Relaxed structures from a DFT study of Nb on Si's site at the perfect 60° dislocation in Si (Fd-3m)

They can include metastable forms and reference structures, such as a clean host or a free molecule. Learned potentials proposed many of the starting structures, and made any amorphous part.

The defect in the dipole's cell (NbSi575, net moment 1 μB), relaxed in r2SCAN:
576
Lattice="18.2425 -18.9558 -1.0481 21.6862 18.9558 0.6063 0 0 15.3992" pbc="T T T"
Si 23.867 -0.35 -0.154
Si 17.632 -2.76 -0.059
Si 25.999 0.532 -0.135
Si 19.81 -16.199 0.003
Si 22.1 -15.402 0.018
Si 15.481 -3.599 0.005
Si 22.13 -3.533 -0.027
Si 24.344 -2.7 -0.003
Si 15.445 -15.434 0.054
Si 15.62 -13.083 0.124
Si 22.268 -13.033 0.067
Si 24.544 -12.27 0.111
Si 17.83 -12.249 0.08
Si 17.884 -9.887 0.1
Si 24.591 -9.874 0.11
Si 20.098 -9.078 0.079
Si 13.492 -6.838 0.138
Si 20.055 -6.711 0.05
Si 26.843 -6.646 0.129
Si 15.636 -5.953 0.082
Si 22.27 -5.906 0.052
Si 11.297 -3.187 0.14
Si 13.521 -9.157 0.162
Si 26.848 -9.074 0.171
Si 29.097 -5.761 0.198
Si 29.1 -3.307 0.16
Si 11.318 -9.889 0.325
Si 10.895 -0.937 0.328
Si 31.535 -2.643 0.361
Si 9.121 -6.157 0.468
Si 38.787 -0.425 0.507
Si 32.211 -0.334 0.466
Si 34.483 0.393 0.518
Si 6.91 -6.807 0.583
Si 9.142 -3.869 0.578
Si 4.99 -2.746 0.75
Si 34.898 2.735 0.711
Si 30.674 3.838 0.776
Si 33.005 6.763 0.866
Si 5.434 -0.411 0.964
Si 7.71 0.309 1.035
Si 1.138 0.414 0.967
Si 30.787 6.119 0.984
Si 8.401 2.618 1.131
Si 28.587 9.835 1.112
Si 28.469 3.013 1.312
Si 10.847 3.288 1.343
Si 10.842 5.742 1.298
Si 26.422 6.771 1.297
Si 13.087 9.058 1.32
Si 26.396 9.101 1.272
Si 24.297 13.075 1.345
Si 29.073 0.812 1.407
Si 24.621 3.575 1.386
Si 17.684 5.909 1.436
Si 24.283 5.915 1.4
Si 13.097 6.631 1.364
Si 19.895 6.708 1.432
Si 19.835 9.071 1.401
Si 15.343 9.858 1.377
Si 22.044 9.878 1.372
Si 22.093 12.238 1.391
Si 15.389 12.254 1.374
Si 17.663 13.019 1.412
Si 24.455 15.425 1.414
Si 15.639 2.724 1.5
Si 22.428 2.763 1.508
Si 17.852 3.544 1.519
Si 17.829 15.387 1.46
Si 20.114 16.188 1.471
Si 13.982 -0.459 1.676
Si 20.552 -0.402 1.738
Si 16.122 0.387 1.668
Si 27.138 -0.335 1.812
Si 22.73 0.415 1.751
Si 18.737 -15.398 1.936
Si 18.765 -3.563 1.882
Si 14.379 -2.81 1.925
Si 20.951 -2.751 1.875
Si 16.495 -16.237 1.954
Si 18.918 -13.038 1.994
Si 21.159 -12.238 1.992
Si 21.213 -9.87 2.003
Si 16.783 -9.098 2.029
Si 23.452 -9.081 2.024
Si 16.735 -6.743 2.007
Si 23.417 -6.701 1.989
Si 18.922 -5.925 1.966
Si 25.651 -5.888 2.031
Si 12.366 -3.91 2.044
Si 25.542 -3.504 1.956
Si 27.785 -2.633 2.026
Si 14.557 -12.266 2.055
Si 14.596 -9.928 2.084
Si 27.973 -9.922 2.116
Si 30.229 -6.623 2.146
Si 12.431 -6.193 2.117
Si 10.226 -9.168 2.293
Si 32.52 -5.887 2.25
Si 32.642 -3.5 2.289
Si 34.987 -2.764 2.347
Si 31.216 0.654 2.348
Si 10.225 -6.868 2.357
Si 35.492 -0.432 2.436
Si 5.865 -5.977 2.534
Si 8.126 -2.959 2.539
Si 37.761 0.379 2.45
Si 5.94 -3.647 2.636
Si 33.855 3.62 2.628
Si 31.622 2.932 2.693
Si 10.849 -0.901 2.774
Si 34.033 5.943 2.763
Si 2.185 -0.394 2.892
Si 4.475 0.406 2.931
Si 8.569 -0.675 2.954
Si 4.949 2.743 2.989
Si 29.697 6.818 2.962
Si 29.688 9.121 3.017
Si 7.298 3.464 3.058
Si 7.418 5.856 3.093
Si 27.533 6.037 3.216
Si 9.708 6.597 3.2
Si 11.963 9.899 3.228
Si 25.311 9.914 3.198
Si 25.346 12.247 3.241
Si 12.158 2.623 3.324
Si 14.29 5.874 3.31
Si 16.526 6.687 3.347
Si 23.187 6.722 3.32
Si 16.482 9.067 3.311
Si 23.136 9.076 3.286
Si 18.72 9.857 3.325
Si 18.771 12.226 3.334
Si 21.011 13.029 3.326
Si 25.547 2.789 3.425
Si 14.409 3.491 3.388
Si 21.241 3.557 3.42
Si 27.631 3.717 3.371
Si 21.009 5.911 3.365
Si 21.188 15.39 3.384
Si 23.43 16.225 3.365
Si 12.694 0.303 3.503
Si 19.042 2.752 3.452
Si 17.232 -0.42 3.636
Si 19.397 0.403 3.633
Si 23.914 -0.393 3.709
Si 26.076 0.479 3.731
Si 19.81 -16.195 3.848
Si 22.111 -3.554 3.823
Si 17.642 -2.764 3.798
Si 15.419 -15.431 3.875
Si 22.096 -15.395 3.864
Si 22.265 -13.029 3.916
Si 17.827 -12.253 3.926
Si 17.879 -9.892 3.947
Si 20.093 -9.086 3.926
Si 20.047 -6.72 3.897
Si 15.64 -5.956 3.938
Si 22.261 -5.922 3.901
Si 15.494 -3.6 3.851
Si 11.223 -3.001 3.853
Si 24.326 -2.74 3.852
Si 15.614 -13.079 3.96
Si 24.54 -12.267 3.958
Si 24.589 -9.874 3.958
Si 13.536 -9.183 4.045
Si 26.846 -9.077 4.021
Si 13.511 -6.872 4.043
Si 26.838 -6.652 3.979
Si 29.091 -5.768 4.045
Si 29.082 -3.319 4.003
Si 11.33 -9.905 4.186
Si 31.512 -2.657 4.203
Si 9.134 -6.099 4.31
Si 32.104 -0.334 4.271
Si 34.42 0.4 4.342
Si 6.921 -6.76 4.433
Si 9.137 -3.801 4.406
Si 38.801 -0.431 4.361
Si 34.859 2.741 4.523
Si 5.017 -2.754 4.611
Si 30.775 3.784 4.746
Si 33.001 6.743 4.726
Si 1.128 0.42 4.811
Si 30.789 6.081 4.848
Si 5.533 -0.426 4.852
Si 7.879 0.286 4.971
Si 8.434 2.623 4.992
Si 28.594 9.888 4.966
Si 26.418 6.858 5.11
Si 26.388 9.168 5.11
Si 10.865 3.296 5.203
Si 10.849 5.746 5.154
Si 24.293 5.94 5.239
Si 13.102 6.632 5.216
Si 13.089 9.057 5.172
Si 19.837 9.069 5.249
Si 15.346 9.854 5.229
Si 22.048 9.877 5.219
Si 15.393 12.245 5.228
Si 22.097 12.238 5.24
Si 24.308 13.061 5.191
Si 15.637 2.726 5.343
Si 28.705 2.985 5.325
Si 24.45 3.586 5.341
Si 17.678 5.905 5.288
Si 19.889 6.703 5.285
Si 17.665 13.012 5.263
Si 17.835 15.378 5.311
Si 24.473 15.417 5.269
Si 20.116 16.184 5.319
Si 22.307 2.753 5.394
Si 17.86 3.539 5.362
Si 13.852 -0.501 5.5
Si 16.02 0.377 5.505
Si 20.553 -0.414 5.574
Si 22.713 0.41 5.575
Si 18.765 -3.57 5.738
Si 20.947 -2.761 5.728
Si 27.241 -0.319 5.716
Si 16.483 -16.232 5.783
Si 18.731 -15.401 5.777
Si 18.913 -13.041 5.844
Si 21.156 -12.241 5.844
Si 23.414 -6.704 5.841
Si 18.929 -5.929 5.819
Si 12.296 -3.736 5.808
Si 25.542 -3.507 5.81
Si 14.384 -2.81 5.763
Si 14.584 -12.276 5.913
Si 14.623 -9.95 5.947
Si 21.21 -9.872 5.854
Si 16.795 -9.095 5.882
Si 23.45 -9.085 5.875
Si 16.745 -6.74 5.86
Si 12.387 -6.062 5.933
Si 25.65 -5.89 5.884
Si 27.79 -2.637 5.88
Si 27.973 -9.919 5.966
Si 30.229 -6.619 5.996
Si 10.235 -9.143 6.134
Si 32.52 -5.883 6.096
Si 32.643 -3.495 6.132
Si 10.221 -6.841 6.197
Si 34.987 -2.762 6.189
Si 31.359 0.647 6.249
Si 35.475 -0.427 6.258
Si 37.753 0.382 6.285
Si 5.881 -5.958 6.396
Si 8.188 -2.951 6.415
Si 29.08 0.899 6.428
Si 5.984 -3.628 6.505
Si 33.984 3.624 6.519
Si 31.8 2.934 6.607
Si 34.064 5.949 6.618
Si 2.162 -0.393 6.723
Si 4.435 0.414 6.741
Si 4.944 2.746 6.83
Si 29.7 6.852 6.801
Si 8.772 -0.727 6.913
Si 7.296 3.477 6.898
Si 7.415 5.865 6.938
Si 29.697 9.151 6.859
Si 27.494 6.186 7.039
Si 9.707 6.603 7.049
Si 27.566 3.907 7.126
Si 23.138 9.087 7.138
Si 11.963 9.902 7.078
Si 25.317 9.925 7.064
Si 25.358 12.258 7.101
Si 12.168 2.593 7.184
Si 14.416 3.482 7.244
Si 14.289 5.867 7.164
Si 21.016 5.915 7.216
Si 16.523 6.682 7.202
Si 23.197 6.734 7.166
Si 16.482 9.062 7.163
Si 18.719 9.853 7.175
Si 18.77 12.222 7.186
Si 21.008 13.026 7.175
Si 21.18 15.387 7.233
Si 23.417 16.224 7.204
Si 19.011 2.748 7.322
Si 25.564 2.797 7.27
Si 21.193 3.556 7.313
Si 12.761 0.278 7.429
Si 17.229 -0.417 7.456
Si 23.828 -0.396 7.542
Si 19.406 0.401 7.471
Si 25.967 0.448 7.547
Si 17.633 -2.76 7.644
Si 19.804 -16.199 7.697
Si 15.481 -15.435 7.747
Si 22.095 -15.403 7.714
Si 15.482 -3.595 7.707
Si 22.111 -3.557 7.675
Si 24.319 -2.734 7.7
Si 15.625 -13.083 7.824
Si 22.266 -13.034 7.766
Si 24.543 -12.271 7.811
Si 17.832 -12.25 7.781
Si 17.883 -9.89 7.802
Si 24.59 -9.875 7.81
Si 20.096 -9.084 7.78
Si 13.5 -6.831 7.839
Si 20.048 -6.72 7.752
Si 26.842 -6.647 7.831
Si 15.642 -5.949 7.784
Si 22.26 -5.923 7.754
Si 11.302 -3.178 7.84
Si 13.536 -9.149 7.866
Si 26.848 -9.074 7.872
Si 29.096 -5.758 7.897
Si 29.097 -3.303 7.856
Si 11.337 -9.878 8.03
Si 10.896 -0.929 8.03
Si 31.539 -2.642 8.052
Si 9.127 -6.142 8.173
Si 38.787 -0.424 8.215
Si 32.223 -0.336 8.162
Si 34.497 0.387 8.215
Si 6.913 -6.783 8.293
Si 9.146 -3.857 8.282
Si 4.991 -2.748 8.449
Si 34.956 2.721 8.394
Si 30.776 3.848 8.564
Si 33.019 6.773 8.565
Si 5.434 -0.412 8.663
Si 7.71 0.308 8.735
Si 1.138 0.412 8.67
Si 30.806 6.132 8.684
Si 8.4 2.618 8.831
Si 28.592 9.867 8.823
Si 29.033 0.97 8.873
Si 10.85 3.288 9.043
Si 10.843 5.742 8.999
Si 26.419 6.85 9.005
Si 13.088 9.057 9.021
Si 26.385 9.161 8.984
Si 24.298 13.076 9.036
Si 28.615 3.221 9.06
Si 17.685 5.909 9.14
Si 24.291 5.944 9.092
Si 13.097 6.631 9.065
Si 19.895 6.707 9.137
Si 19.836 9.071 9.101
Si 15.345 9.856 9.079
Si 22.044 9.881 9.069
Si 22.093 12.24 9.089
Si 15.391 12.251 9.079
Si 17.664 13.018 9.113
Si 24.455 15.425 9.109
Si 15.647 2.726 9.209
Si 17.861 3.546 9.235
Si 24.478 3.596 9.195
Si 17.83 15.387 9.164
Si 20.115 16.188 9.171
Si 22.331 2.755 9.258
Si 13.984 -0.457 9.38
Si 20.557 -0.406 9.444
Si 16.124 0.387 9.373
Si 27.202 -0.27 9.5
Si 22.736 0.415 9.464
Si 18.745 -15.399 9.639
Si 18.764 -3.564 9.586
Si 14.382 -2.808 9.628
Si 20.95 -2.754 9.579
Si 16.507 -16.239 9.66
Si 18.921 -13.038 9.695
Si 21.162 -12.236 9.693
Si 21.217 -9.867 9.705
Si 16.789 -9.096 9.733
Si 23.456 -9.076 9.725
Si 16.737 -6.743 9.711
Si 23.423 -6.694 9.691
Si 18.923 -5.925 9.67
Si 25.658 -5.873 9.731
Si 12.368 -3.905 9.745
Si 25.554 -3.484 9.657
Si 27.795 -2.591 9.719
Si 14.567 -12.261 9.759
Si 14.604 -9.926 9.789
Si 27.972 -9.921 9.816
Si 30.228 -6.618 9.846
Si 12.436 -6.188 9.817
Si 10.234 -9.157 9.992
Si 32.518 -5.881 9.951
Si 32.635 -3.493 9.99
Si 34.981 -2.762 10.049
Si 31.147 0.705 9.969
Si 10.231 -6.858 10.059
Si 5.863 -5.967 10.243
Si 8.126 -2.954 10.242
Si 35.474 -0.428 10.15
Si 37.751 0.38 10.158
Si 5.939 -3.639 10.342
Si 33.986 3.615 10.333
Si 31.799 2.918 10.382
Si 10.848 -0.898 10.476
Si 34.047 5.94 10.459
Si 2.185 -0.395 10.595
Si 4.475 0.405 10.632
Si 8.569 -0.672 10.656
Si 4.944 2.743 10.688
Si 29.712 6.84 10.657
Si 29.698 9.14 10.72
Si 7.295 3.464 10.757
Si 7.417 5.856 10.793
Si 27.526 6.149 10.925
Si 9.707 6.598 10.9
Si 11.962 9.902 10.927
Si 25.294 9.951 10.905
Si 25.338 12.273 10.947
Si 12.158 2.622 11.025
Si 14.291 5.873 11.011
Si 23.194 6.735 11.018
Si 16.483 9.067 11.013
Si 23.13 9.087 10.988
Si 18.721 9.858 11.026
Si 18.772 12.226 11.035
Si 21.012 13.03 11.027
Si 25.589 2.844 11.147
Si 14.408 3.491 11.091
Si 27.64 3.851 11.113
Si 21.017 5.914 11.069
Si 16.526 6.687 11.051
Si 21.187 15.391 11.086
Si 23.431 16.223 11.065
Si 12.693 0.302 11.206
Si 19.045 2.753 11.188
Si 21.244 3.561 11.189
Si 17.236 -0.422 11.34
Si 19.404 0.403 11.341
Si 23.974 -0.352 11.413
Si 26.156 0.536 11.444
Si 22.129 -3.535 11.524
Si 17.64 -2.767 11.501
Si 19.81 -16.196 11.555
Si 15.452 -15.434 11.595
Si 22.096 -15.394 11.567
Si 22.266 -13.027 11.617
Si 17.833 -12.25 11.629
Si 17.886 -9.888 11.65
Si 20.1 -9.078 11.628
Si 20.056 -6.711 11.598
Si 15.633 -5.965 11.641
Si 22.271 -5.907 11.602
Si 15.491 -3.607 11.553
Si 11.223 -3.001 11.555
Si 24.346 -2.709 11.552
Si 15.621 -13.078 11.663
Si 24.541 -12.265 11.658
Si 24.591 -9.871 11.659
Si 13.519 -9.203 11.746
Si 26.847 -9.072 11.721
Si 13.501 -6.889 11.745
Si 26.84 -6.644 11.679
Si 29.089 -5.756 11.743
Si 29.083 -3.303 11.7
Si 11.306 -9.942 11.881
Si 31.497 -2.635 11.896
Si 31.998 -0.286 11.94
Si 9.134 -6.098 12.011
Si 34.361 0.409 12.04
Si 6.923 -6.756 12.14
Si 9.137 -3.799 12.108
Si 38.796 -0.43 12.065
Si 28.883 2.224 12.249
Si 34.906 2.731 12.245
Si 5.015 -2.749 12.315
Si 30.761 3.681 12.361
Si 32.971 6.698 12.421
Si 1.125 0.419 12.513
Si 30.746 5.997 12.533
Si 5.534 -0.423 12.554
Si 7.879 0.287 12.673
Si 8.432 2.624 12.691
Si 28.585 9.891 12.663
Si 26.411 6.917 12.826
Si 26.371 9.214 12.818
Si 10.861 3.296 12.902
Si 10.848 5.746 12.853
Si 24.306 5.951 12.934
Si 13.1 6.633 12.915
Si 13.088 9.059 12.871
Si 15.344 9.857 12.929
Si 22.045 9.88 12.924
Si 22.095 12.24 12.943
Si 15.391 12.25 12.928
Si 24.304 13.068 12.902
Si 15.627 2.72 13.049
Si 17.68 5.904 12.99
Si 19.892 6.704 12.988
Si 19.835 9.069 12.952
Si 17.664 13.014 12.963
Si 17.831 15.381 13.012
Si 24.471 15.422 12.975
Si 20.113 16.185 13.02
Si 22.423 2.785 13.138
Si 17.848 3.536 13.076
Si 24.607 3.617 13.128
Si 13.846 -0.512 13.199
Si 16.015 0.369 13.205
Si 20.581 -0.395 13.274
Si 22.75 0.434 13.278
Si 18.775 -3.561 13.437
Si 20.96 -2.744 13.427
Si 16.488 -16.233 13.506
Si 18.735 -15.4 13.489
Si 18.917 -13.039 13.546
Si 21.16 -12.237 13.545
Si 23.425 -6.69 13.541
Si 18.934 -5.922 13.518
Si 12.283 -3.761 13.507
Si 25.564 -3.478 13.509
Si 14.371 -2.827 13.463
Si 27.274 -0.278 13.467
Si 14.582 -12.274 13.611
Si 14.62 -9.95 13.646
Si 21.216 -9.866 13.555
Si 16.795 -9.093 13.581
Si 23.456 -9.075 13.575
Si 16.748 -6.738 13.559
Si 12.363 -6.095 13.633
Si 25.66 -5.87 13.583
Si 27.814 -2.603 13.587
Si 27.973 -9.917 13.664
Si 30.227 -6.614 13.693
Si 10.182 -9.211 13.826
Si 32.516 -5.871 13.793
Si 32.634 -3.479 13.827
Si 10.191 -6.892 13.892
Si 34.98 -2.757 13.889
Si 35.445 -0.418 13.949
Si 37.737 0.384 13.983
Si 31.29 0.658 13.975
Si 5.879 -5.958 14.099
Si 8.187 -2.951 14.116
Si 5.983 -3.627 14.207
Si 33.975 3.636 14.207
Si 31.783 2.925 14.273
Nb 28.588 3.789 14.324
Si 34.058 5.955 14.317
Si 2.164 -0.392 14.424
Si 4.436 0.416 14.442
Si 29.029 0.99 14.361
Si 4.946 2.748 14.532
Si 29.611 6.704 14.49
Si 29.631 9.047 14.539
Si 8.771 -0.728 14.613
Si 7.297 3.479 14.599
Si 7.416 5.866 14.638
Si 27.349 5.949 14.705
Si 9.707 6.604 14.748
Si 23.136 9.085 14.842
Si 11.963 9.906 14.776
Si 25.312 9.929 14.782
Si 25.356 12.261 14.812
Si 12.159 2.59 14.883
Si 14.404 3.48 14.942
Si 14.287 5.866 14.862
Si 21.025 5.916 14.916
Si 16.521 6.683 14.899
Si 23.208 6.732 14.868
Si 16.48 9.063 14.862
Si 18.717 9.855 14.876
Si 18.769 12.223 14.885
Si 21.007 13.027 14.877
Si 21.179 15.387 14.934
Si 23.416 16.226 14.908
Si 19.029 2.75 15.019
Si 26.092 2.961 14.953
Si 21.22 3.557 15.01
Si 12.757 0.274 15.127
Si 17.231 -0.418 15.152
Si 19.409 0.402 15.164
